Relaxed structures from a DFT study of a Si vacancy near the interface of SiO2 on 4H-SiC(1-100)

They can include metastable forms and reference structures, such as a clean host or a free molecule. Learned potentials proposed many of the starting structures, and made any amorphous part.

A periodic cell (C80H4O69Si111, net moment 2 μB), relaxed in r2SCAN:
264
Lattice="12.3112 0 0 0 10.0772 0 -0.1149 0.7693 25.09" pbc="T T T"
Si 7.641 5.185 0.188
Si 4.55 5.295 0.174
C 7.777 7.089 0.204
C 1.512 7.199 0.237
C 4.624 7.208 0.158
H 3.06 10.044 0.169
Si 10.77 5.162 0.346
Si 1.501 5.309 0.311
C 10.761 7.054 0.369
Si 6.116 2.709 1.136
Si 3.049 2.8 1.12
C 6.095 4.594 1.056
C 9.172 4.56 1.125
Si 3.076 7.78 1.131
Si 6.182 7.79 1.057
Si 0.005 2.67 1.152
Si 9.204 2.717 1.22
C 0.01 4.555 1.17
C 3.056 4.694 1.185
Si 9.231 7.778 1.192
Si 12.302 7.779 1.177
C 3.065 9.648 1.194
C 6.186 9.673 1.156
C 9.211 9.673 1.171
C 12.254 9.658 1.185
Si 1.519 0.213 2.034
Si 4.614 0.221 2.02
C 1.548 2.106 2.026
C 4.572 2.119 2.004
Si 7.684 0.209 2.084
Si 10.742 0.208 2.085
C 7.654 2.106 2.066
C 10.763 2.102 2.065
Si -0.008 5.221 2.944
Si 6.132 5.236 2.88
Si 9.2 5.232 2.912
Si 3.067 5.268 2.949
C -0.005 7.122 2.935
C 6.17 7.135 2.859
C 9.225 7.129 2.941
C 3.075 7.156 2.922
Si 1.533 2.726 3.811
Si 4.592 2.727 3.797
Si 7.672 2.727 3.827
Si 10.761 2.727 3.827
C 1.53 4.615 3.84
C 4.607 4.617 3.809
C 7.668 4.615 3.806
C 10.748 4.612 3.81
Si 1.531 7.766 3.821
Si 4.625 7.769 3.79
Si 7.687 7.755 3.814
Si 10.766 7.756 3.82
C 7.687 9.643 3.84
C 10.753 9.645 3.84
C 1.519 9.654 3.813
C 4.616 9.657 3.803
Si -0.013 0.211 4.706
Si 3.066 0.2 4.693
Si 6.145 0.203 4.706
Si 9.22 0.208 4.721
C -0.012 2.107 4.704
C 3.063 2.095 4.694
C 6.134 2.098 4.69
C 9.221 2.107 4.716
Si 1.522 5.242 5.617
Si 4.611 5.241 5.589
Si 7.686 5.244 5.595
Si 10.757 5.249 5.588
C 1.526 7.136 5.607
C 4.622 7.138 5.584
C 7.696 7.135 5.599
C 10.763 7.139 5.584
Si -0.019 2.728 6.483
Si 3.06 2.716 6.466
Si 6.145 2.718 6.46
Si 9.23 2.732 6.496
C -0.03 4.625 6.503
C 3.07 4.606 6.492
C 6.146 4.606 6.47
C 9.235 4.629 6.499
Si -0.029 7.773 6.476
Si 3.072 7.753 6.484
Si 6.164 7.759 6.485
Si 9.246 7.775 6.482
C 3.063 9.641 6.472
C 6.151 9.646 6.48
C -0.016 9.653 6.472
C 9.225 9.656 6.483
C 1.512 2.085 7.345
C 4.607 2.087 7.322
Si 4.605 10.268 7.35
C 7.687 2.096 7.355
C 10.768 2.1 7.398
Si 1.517 10.268 7.361
Si 7.691 10.278 7.369
Si 10.762 10.271 7.369
Si 6.159 5.234 8.242
Si 3.063 5.224 8.281
Si 9.283 5.286 8.289
Si 12.239 5.278 8.291
C 3.046 7.119 8.269
C 6.21 7.126 8.262
C 9.412 7.227 8.315
C 12.121 7.22 8.296
C 10.77 7.908 8.749
Si 1.487 2.686 9.114
Si 4.61 2.71 9.075
Si 7.703 2.715 9.125
C 1.485 4.593 9.136
C 7.709 4.625 9.103
Si 4.641 7.732 9.144
C 10.758 9.449 9.095
C 1.508 9.62 9.138
C 4.609 9.617 9.115
C 7.694 9.643 9.145
Si 10.773 2.714 9.193
C 4.629 4.6 9.164
C 10.76 4.622 9.242
Si 1.464 7.745 9.155
Si 7.771 7.772 9.185
C 3.063 2.042 9.897
C 9.236 2.045 10.023
C 6.134 2.083 9.954
Si -0.046 10.181 10.047
Si 3.062 10.216 9.994
Si 9.244 10.206 10.043
Si 6.14 10.272 9.99
C -0.016 2.035 10.088
Si 1.504 5.203 10.913
Si 7.691 5.25 10.856
C 1.481 7.086 10.918
C 4.67 7.104 10.927
Si 4.668 5.212 10.982
C 7.73 7.142 10.981
Si 10.837 5.306 11.05
Si 3.04 2.667 11.602
Si 6.083 2.681 11.711
C 3.052 4.561 11.742
Si 12.111 7.576 11.745
Si 9.254 2.69 11.793
C 9.182 4.605 11.788
Si 3.087 7.668 11.761
Si 6.173 7.811 11.839
C 3.063 9.535 11.77
C 12.219 9.502 11.832
C 6.134 9.682 11.753
Si 0.001 2.688 11.912
C 0.015 4.565 11.947
C 6.237 4.554 11.856
C 9.201 9.685 11.863
Si 9.172 7.817 12.061
C 1.613 1.967 12.62
C 4.525 2.071 12.577
C 7.628 2.137 12.626
Si 1.528 10.117 12.65
Si 4.575 10.258 12.637
C 10.757 2.051 12.716
Si 7.631 10.346 12.677
Si 10.752 10.254 12.784
O 8.726 4.953 13.153
O 3.265 6.901 13.219
O 12.166 7.007 13.292
Si 7.177 4.458 13.523
Si 2.99 5.308 13.45
O 6.296 7.534 13.484
Si 0.09 5.424 13.628
H 10.709 2.438 13.744
O 8.86 7.592 13.676
O 2.116 2.444 13.926
O 7.332 2.847 13.883
H 4.594 9.801 14.041
Si 3.757 2.734 14.11
O 1.575 5.221 14.22
O 1.673 9.616 14.184
O 7.522 9.776 14.208
O 3.999 4.362 14.319
Si 7.519 8.151 14.414
O 10.815 9.811 14.364
O 11.383 5 14.805
O 6.659 5.134 14.862
O 4.187 2.04 15.477
Si 1.712 8.944 15.651
O 2.737 7.681 15.758
Si 11.142 9.386 15.898
O 7.497 7.882 16.006
O 0.185 8.482 15.971
Si 11.307 4.645 16.381
Si 6.094 5.142 16.376
O 5.035 6.37 16.436
O 10.977 3.063 16.49
O 9.877 8.668 16.574
O 2.248 10.07 16.706
O 11.477 0.578 16.828
Si 3.954 7.487 16.828
Si 4.183 2.813 16.901
O 5.48 3.752 16.933
O 2.942 3.837 17.08
O 0.424 4.898 17.146
O 10.098 5.448 17.076
O 4.586 8.995 17.063
O 7.392 5.267 17.286
Si 8.446 8.369 17.266
Si 11.682 2.001 17.487
O 0.928 2.39 17.697
Si 3.552 10.124 17.684
Si 1.52 3.897 17.83
O 4.144 1.543 17.914
Si 8.78 5.537 18.017
O 7.753 9.665 18
O 3.26 7.068 18.236
O 8.65 7.147 18.35
O 11.046 2.138 18.959
O 8.893 4.375 19.163
O 3.147 9.575 19.157
O 1.802 4.307 19.366
Si 8.027 10.223 19.529
Si 3.337 8.009 19.556
O 9.604 9.805 19.621
O 7.9 1.802 19.809
O 4.828 7.812 20.14
Si 8.572 3.263 20.335
O 11.707 8.165 20.35
O 2.103 7.599 20.49
O 7.031 9.334 20.507
Si 11.293 2.166 20.559
Si 10.684 9.383 20.746
Si 1.217 4.34 20.873
O 0.215 3.082 21.045
O 11.547 0.646 21.067
O 9.919 2.808 21.12
O 0.398 5.738 21.057
Si 0.621 7.346 21.076
Si 6.118 8.08 21.073
O 6.939 6.684 21.233
O 7.789 4.191 21.45
O 2.458 4.162 21.936
O 9.679 8.989 21.94
Si 7.805 5.662 22.164
O 9.247 6.44 22.351
O 5.498 8.335 22.538
O 0.626 7.904 22.581
Si 9.381 7.907 23.067
O 2.95 8.977 23.112
Si 2.763 4.524 23.485
Si 1.42 8.804 23.643
Si 4.486 8.94 23.617
O 7.315 5.489 23.715
O 0.784 10.319 23.679
O 4.982 10.506 23.733
O 4.114 5.436 23.752
O 7.661 0.918 23.852
O 10.51 0.891 23.882
O 1.478 5.438 23.901
O 8.005 8.261 23.901
H 10.713 5.512 24.027
O 10.66 8.146 24.041
Si 6.186 1.133 24.55
Si 12 1.056 24.556
Si 9.085 1.226 24.593
O 2.878 3.278 24.562
O 5.974 2.743 24.745
O -0.074 2.675 24.76
O 9.094 2.848 24.808

A periodic cell (C80H4O69Si111, charge -1, net moment 3 μB), relaxed in r2SCAN:
264
Lattice="12.3112 0 0 0 10.0772 0 -0.1149 0.7693 25.09" pbc="T T T"
Si 7.634 5.18 0.192
Si 4.541 5.291 0.179
C 7.771 7.085 0.206
C 1.504 7.196 0.24
C 4.617 7.205 0.16
H 3.052 10.041 0.174
Si 1.492 5.306 0.317
Si 10.762 5.158 0.353
C 10.754 7.05 0.373
Si 6.108 2.705 1.142
Si 3.04 2.796 1.127
C 6.087 4.59 1.057
C 9.164 4.556 1.128
Si 3.068 7.776 1.139
Si 6.174 7.786 1.062
Si -0.003 2.665 1.159
Si 9.196 2.712 1.226
C 0.002 4.551 1.174
C 3.047 4.69 1.188
Si 9.224 7.774 1.198
Si 12.294 7.775 1.184
C 3.057 9.644 1.199
C 6.179 9.669 1.16
C 9.204 9.669 1.175
C 12.247 9.654 1.19
Si 1.512 0.209 2.043
Si 4.605 0.216 2.029
C 1.54 2.102 2.03
C 4.564 2.115 2.007
Si 7.676 0.204 2.092
Si 10.735 0.203 2.094
C 7.646 2.101 2.068
C 10.755 2.097 2.068
Si 6.122 5.231 2.885
Si 9.192 5.228 2.92
C -0.012 7.118 2.938
C 6.161 7.131 2.859
C 9.217 7.125 2.943
C 3.066 7.152 2.924
Si 12.295 5.217 2.952
Si 3.057 5.264 2.957
Si 1.523 2.723 3.821
Si 4.583 2.722 3.805
Si 7.663 2.722 3.834
Si 10.752 2.722 3.836
C 1.521 4.612 3.845
C 4.597 4.614 3.811
C 7.657 4.609 3.805
C 10.739 4.607 3.813
Si 7.678 7.75 3.82
Si 1.523 7.761 3.832
Si 4.616 7.764 3.798
Si 10.758 7.751 3.829
C 7.679 9.639 3.843
C 10.746 9.641 3.845
C 1.512 9.65 3.818
C 4.607 9.653 3.807
Si -0.02 0.206 4.718
Si 3.058 0.196 4.704
Si 6.137 0.198 4.716
Si 9.213 0.203 4.731
C -0.021 2.104 4.709
C 3.054 2.093 4.699
C 6.125 2.092 4.693
C 9.211 2.101 4.717
Si 1.509 5.239 5.63
Si 4.599 5.237 5.597
Si 7.675 5.239 5.599
Si 10.746 5.244 5.598
C 1.518 7.133 5.612
C 4.612 7.134 5.585
C 7.685 7.13 5.595
C 10.756 7.134 5.586
Si 3.049 2.714 6.478
Si 6.136 2.712 6.468
Si 9.222 2.724 6.504
Si 12.279 2.726 6.495
C 3.059 4.604 6.498
C 6.133 4.6 6.469
C 9.221 4.621 6.495
C 12.269 4.623 6.511
Si 3.063 7.75 6.495
Si 6.156 7.752 6.492
Si 9.236 7.769 6.486
Si 12.273 7.768 6.492
C -0.021 9.649 6.478
C 3.055 9.64 6.478
C 6.143 9.64 6.484
C 9.219 9.65 6.486
C 4.597 2.083 7.326
C 1.502 2.087 7.353
C 7.676 2.086 7.355
C 10.757 2.091 7.4
Si 1.51 10.269 7.376
Si 4.598 10.264 7.36
Si 7.686 10.268 7.379
Si 10.756 10.263 7.383
Si 6.146 5.227 8.248
Si 3.047 5.228 8.293
Si 9.271 5.277 8.291
Si 12.213 5.278 8.313
C 3.04 7.122 8.273
C 6.202 7.119 8.26
C 9.399 7.22 8.3
C 12.111 7.217 8.306
C 10.756 7.907 8.722
Si 1.472 2.698 9.128
Si 4.6 2.709 9.085
Si 7.695 2.702 9.131
C 1.468 4.605 9.146
C 7.692 4.609 9.096
C 10.758 9.439 9.104
C 1.505 9.627 9.148
C 4.604 9.615 9.121
C 7.691 9.628 9.148
Si 10.756 2.719 9.204
C 4.616 4.598 9.167
C 10.73 4.61 9.241
Si 1.455 7.75 9.177
Si 4.638 7.728 9.154
Si 7.768 7.755 9.194
C 3.051 2.05 9.905
C 9.224 2.022 10.021
C 6.123 2.071 9.955
Si 3.059 10.221 10.008
Si 6.142 10.258 9.997
C -0.028 2.054 10.093
Si -0.043 10.198 10.07
Si 9.246 10.183 10.056
Si 1.471 5.237 10.926
Si 7.674 5.225 10.857
C 1.517 7.114 10.931
C 4.686 7.105 10.933
Si 4.655 5.213 10.989
C 7.747 7.116 10.972
Si 10.719 5.327 11.074
Si 3.031 2.688 11.609
Si 6.077 2.663 11.716
C 3.033 4.577 11.745
Si 12.123 7.696 11.727
Si 9.221 2.648 11.799
C 9.125 4.51 11.777
Si 3.103 7.681 11.766
Si 6.208 7.791 11.83
C 3.077 9.553 11.785
C 6.145 9.662 11.756
Si -0.02 2.724 11.924
C 6.215 4.537 11.858
C -0.032 4.607 11.944
C -0.028 9.6 11.867
C 9.231 9.64 11.861
Si 9.301 7.709 12.027
C 1.614 2.014 12.64
C 4.518 2.076 12.583
C 7.605 2.087 12.632
Si 4.593 10.259 12.643
C 10.739 2.056 12.723
Si 1.553 10.181 12.667
Si 7.657 10.301 12.671
Si 10.768 10.261 12.779
O 8.702 4.927 13.147
O 3.284 6.916 13.229
O 12.193 7.068 13.273
Si 7.164 4.43 13.518
Si 2.98 5.326 13.45
O 6.344 7.501 13.474
Si 0.075 5.487 13.602
H 10.672 2.45 13.746
O 8.926 7.553 13.662
O 2.12 2.5 13.945
O 7.314 2.817 13.886
H 4.62 9.806 14.049
Si 3.761 2.76 14.111
O 1.559 5.253 14.21
O 1.703 9.676 14.208
O 7.562 9.734 14.205
O 3.995 4.388 14.328
Si 7.586 8.108 14.384
O 10.824 9.818 14.368
O 11.383 5.071 14.808
O 6.652 5.106 14.865
O 4.197 2.063 15.482
Si 1.73 8.974 15.652
O 2.759 7.711 15.756
Si 11.158 9.397 15.891
O 7.545 7.851 15.989
O 0.207 8.504 15.98
Si 11.321 4.676 16.366
Si 6.1 5.147 16.375
O 5.053 6.387 16.447
O 10.999 3.089 16.469
O 9.908 8.675 16.597
O 2.26 10.082 16.733
O 11.483 0.597 16.823
Si 3.969 7.506 16.824
Si 4.189 2.827 16.905
O 5.48 3.77 16.962
O 2.946 3.849 17.088
O 10.112 5.454 17.095
O 4.604 9.009 17.082
O 0.433 4.92 17.15
O 7.402 5.269 17.284
Si 8.464 8.362 17.252
Si 11.684 2.023 17.472
O 0.928 2.409 17.708
Si 3.568 10.139 17.698
Si 1.523 3.914 17.829
O 4.156 1.559 17.924
Si 8.786 5.542 18.016
O 7.758 9.656 17.99
O 3.261 7.085 18.23
O 8.657 7.15 18.356
O 11.035 2.154 18.943
O 8.888 4.378 19.167
O 3.169 9.588 19.176
O 1.807 4.322 19.37
Si 8.021 10.219 19.517
Si 3.339 8.016 19.554
O 9.598 9.809 19.624
O 7.892 1.8 19.802
O 4.824 7.798 20.148
Si 8.565 3.262 20.329
O 11.705 8.17 20.349
Si 11.286 2.172 20.542
O 2.099 7.608 20.483
O 7.024 9.331 20.5
Si 10.682 9.387 20.744
Si 1.213 4.345 20.87
O 0.206 3.09 21.033
O 11.546 0.652 21.053
O 9.911 2.804 21.114
O 0.396 5.744 21.058
Si 0.62 7.352 21.074
Si 6.115 8.079 21.075
O 6.937 6.683 21.239
O 7.785 4.188 21.451
O 2.448 4.16 21.941
O 9.682 8.988 21.942
Si 7.804 5.659 22.166
O 9.246 6.439 22.349
O 5.494 8.34 22.539
O 0.625 7.907 22.579
Si 9.38 7.905 23.069
O 2.944 8.977 23.115
Si 2.753 4.522 23.491
Si 1.414 8.803 23.649
Si 4.481 8.938 23.622
O 7.314 5.486 23.716
O 0.776 10.317 23.682
O 4.976 10.504 23.736
O 4.104 5.434 23.755
O 7.654 0.914 23.857
O 10.503 0.887 23.887
O 1.468 5.437 23.904
O 8.002 8.255 23.9
H 10.704 5.511 24.033
O 10.658 8.141 24.044
Si 6.179 1.129 24.558
Si 11.992 1.052 24.565
Si 9.078 1.221 24.601
O 2.869 3.275 24.566
O 5.967 2.74 24.748
O -0.082 2.672 24.764
O 9.087 2.844 24.812

A periodic cell (C80H4O69Si111, charge -4), relaxed in r2SCAN:
264
Lattice="12.3112 0 0 0 10.0772 0 -0.1149 0.7693 25.09" pbc="T T T"
C 4.616 7.189 0.131
Si 7.636 5.163 0.194
Si 4.54 5.274 0.172
C 7.771 7.068 0.192
C 1.5 7.181 0.226
H 3.049 10.034 0.165
Si 1.487 5.288 0.314
Si 10.758 5.14 0.355
C 10.753 7.032 0.362
C 6.084 4.571 1.037
Si 6.107 2.686 1.139
Si 3.036 2.776 1.125
C 9.162 4.535 1.116
Si 3.07 7.76 1.13
Si 6.17 7.767 1.054
Si 12.303 2.645 1.161
Si 9.195 2.691 1.228
C -0.001 4.531 1.161
C 3.046 4.672 1.168
Si 9.224 7.752 1.201
Si 12.288 7.755 1.191
C 3.054 9.629 1.185
C 9.202 9.648 1.172
C 12.243 9.633 1.185
C 6.177 9.651 1.15
Si 4.601 0.198 2.032
C 1.539 2.083 2.016
C 4.561 2.098 1.994
Si 1.511 0.19 2.05
Si 7.674 0.185 2.1
Si 10.733 0.179 2.111
C 7.641 2.082 2.056
C 10.752 2.074 2.06
C 6.153 7.112 2.825
Si 6.122 5.214 2.886
Si 9.19 5.208 2.929
C 3.072 7.133 2.889
C 9.215 7.103 2.93
C 12.296 7.096 2.926
Si 3.053 5.246 2.953
Si 12.291 5.196 2.959
Si 1.517 2.703 3.826
Si 4.58 2.706 3.812
Si 7.665 2.701 3.84
Si 10.75 2.696 3.845
C 1.522 4.59 3.829
C 4.594 4.596 3.797
C 7.652 4.587 3.793
C 10.736 4.582 3.801
Si 1.531 7.741 3.82
Si 4.613 7.744 3.791
Si 7.666 7.729 3.812
C 1.51 9.631 3.806
C 4.605 9.636 3.797
C 7.676 9.619 3.834
C 10.744 9.61 3.846
Si 10.755 7.72 3.858
Si 3.052 0.175 4.712
Si 6.137 0.177 4.724
Si 12.287 0.169 4.746
C -0.02 2.067 4.693
C 3.052 2.075 4.693
C 6.121 2.075 4.686
C 9.207 2.065 4.702
Si 9.214 0.165 4.761
C 7.664 7.12 5.545
Si 1.497 5.239 5.635
Si 4.596 5.227 5.6
Si 7.681 5.238 5.609
Si 10.743 5.218 5.619
C 1.533 7.124 5.554
C 4.608 7.12 5.561
C 10.752 7.102 5.593
Si 3.038 2.703 6.487
Si 6.141 2.702 6.477
Si 9.229 2.704 6.501
Si 12.267 2.705 6.492
C 3.055 4.593 6.488
C 6.13 4.589 6.462
C 9.213 4.573 6.468
C 12.272 4.574 6.479
Si -0.026 7.714 6.548
Si 3.054 7.728 6.49
Si 6.155 7.73 6.489
C -0.025 9.619 6.49
C 3.053 9.624 6.473
C 6.14 9.625 6.479
C 9.221 9.618 6.501
Si 9.222 7.714 6.552
C 4.594 2.071 7.322
C 1.498 2.071 7.355
C 7.674 2.07 7.352
C 10.755 2.087 7.371
Si 1.495 10.245 7.387
Si 4.595 10.247 7.361
Si 7.697 10.245 7.39
Si 10.758 10.23 7.463
C 0.134 7.033 8.166
C 9.068 7.037 8.172
Si 3.043 5.234 8.293
Si 6.144 5.235 8.25
Si 9.226 5.272 8.277
Si 12.259 5.271 8.29
C 3.091 7.12 8.27
C 6.134 7.12 8.256
Si 1.483 2.696 9.142
Si 4.598 2.697 9.086
Si 7.679 2.704 9.138
C 1.5 4.566 9.15
C 7.659 4.573 9.105
Si 1.464 7.712 9.118
Si 4.625 7.72 9.133
Si 7.746 7.717 9.141
C 4.601 9.608 9.123
C 7.69 9.618 9.15
Si 10.757 2.695 9.198
C 4.612 4.583 9.16
C 10.737 4.591 9.223
C 1.505 9.616 9.151
C 10.768 9.773 9.183
C 3.061 2.027 9.909
C 6.111 2.053 9.955
C 9.179 2.072 10.038
Si 3.049 10.203 9.995
Si 6.147 10.243 9.983
Si 9.271 10.23 10.033
C 0.016 2.1 10.13
Si 12.245 10.239 10.056
Si 7.667 5.228 10.841
Si 1.473 5.226 10.904
C 1.512 7.109 10.913
C 4.652 7.099 10.929
Si 4.65 5.208 10.972
Si 10.713 5.296 11.046
C 7.674 7.116 10.964
C 10.693 7.046 11.34
Si 3.033 2.681 11.598
Si 6.074 2.661 11.699
C 3.04 4.563 11.743
Si 9.205 2.676 11.785
C 9.12 4.53 11.779
Si 3.083 7.663 11.759
Si 12.25 7.734 11.822
Si 6.166 7.782 11.817
C 3.067 9.542 11.794
C 6.136 9.659 11.757
Si -0.002 2.754 11.92
C 6.204 4.534 11.857
C -0.021 4.633 11.948
Si 9.203 7.77 11.92
C -0.024 9.612 11.887
C 9.21 9.673 11.866
C 1.62 2.023 12.649
C 4.522 2.064 12.579
C 7.598 2.102 12.636
Si 4.587 10.25 12.629
C 10.74 2.076 12.71
Si 1.548 10.203 12.657
Si 7.649 10.318 12.665
Si 10.756 10.277 12.754
O 8.695 4.939 13.165
O 3.27 6.888 13.235
Si 2.992 5.293 13.441
O 0.222 7.149 13.383
Si 7.158 4.435 13.494
O 6.288 7.513 13.486
Si 0.143 5.539 13.591
O 8.877 7.589 13.594
H 10.665 2.466 13.734
O 7.296 2.828 13.898
O 2.146 2.463 13.969
H 4.611 9.813 14.044
Si 3.781 2.741 14.095
O 1.59 5.144 14.236
O 1.703 9.733 14.226
O 7.522 9.755 14.214
O 4.023 4.367 14.333
Si 7.558 8.124 14.34
O 10.809 9.845 14.373
O 11.41 5.179 14.81
O 6.654 5.113 14.861
O 4.217 2.057 15.486
Si 1.722 9 15.636
O 2.752 7.736 15.751
Si 11.15 9.426 15.877
O 7.551 7.856 15.964
O 0.205 8.548 16.015
Si 11.337 4.732 16.339
O 11.015 3.14 16.442
Si 6.097 5.156 16.353
O 5.052 6.399 16.455
O 9.918 8.69 16.613
O 2.258 10.091 16.75
O 11.447 0.632 16.825
Si 3.966 7.523 16.802
Si 4.193 2.837 16.888
O 5.476 3.79 16.978
O 2.946 3.855 17.086
O 10.12 5.477 17.101
O 4.609 9.022 17.083
O 0.435 4.951 17.167
Si 8.459 8.37 17.218
O 7.394 5.275 17.281
Si 11.672 2.062 17.445
O 0.916 2.43 17.708
Si 3.573 10.155 17.691
Si 1.524 3.932 17.819
O 4.157 1.577 17.929
Si 8.78 5.559 17.998
O 7.754 9.665 17.975
O 3.251 7.102 18.212
O 8.643 7.165 18.343
O 11.018 2.196 18.921
O 8.885 4.39 19.153
O 3.19 9.605 19.18
O 1.82 4.326 19.365
Si 3.347 8.027 19.535
Si 8.019 10.22 19.498
O 9.595 9.82 19.617
O 7.888 1.805 19.785
O 4.836 7.79 20.116
Si 8.559 3.272 20.311
O 11.718 8.185 20.326
Si 11.277 2.189 20.517
O 2.108 7.617 20.468
O 7.024 9.333 20.485
Si 10.685 9.393 20.73
Si 1.217 4.354 20.861
O 11.545 0.667 21.019
O 0.196 3.106 21.011
O 0.401 5.756 21.034
O 9.903 2.811 21.099
Si 0.629 7.364 21.06
Si 6.114 8.077 21.061
O 6.935 6.682 21.223
O 7.773 4.191 21.429
O 2.444 4.157 21.932
O 9.695 8.976 21.925
Si 7.805 5.661 22.158
O 9.25 6.436 22.308
O 5.474 8.339 22.508
O 0.628 7.914 22.56
Si 9.388 7.893 23.059
O 2.937 8.979 23.099
Si 2.749 4.515 23.493
Si 4.474 8.929 23.618
O 4.103 5.422 23.733
O 7.325 5.479 23.699
Si 1.411 8.796 23.655
O 0.764 10.306 23.669
O 4.983 10.492 23.716
O 7.655 0.895 23.85
O 10.497 0.868 23.879
O 1.463 5.433 23.886
O 8.002 8.227 23.872
H 10.696 5.507 24.027
O 10.664 8.121 24.027
O 2.864 3.26 24.547
Si 11.984 1.034 24.574
Si 6.181 1.112 24.562
Si 9.076 1.201 24.611
O 5.966 2.723 24.734
O -0.088 2.654 24.753
O 9.084 2.825 24.803
